Compound, Symmetry, Theory, Density of states within about 0.4 eV of the Fermi level [states/eV per atom]
zirconium telluride Zr5Te6, P-3m1, LDA, 0.627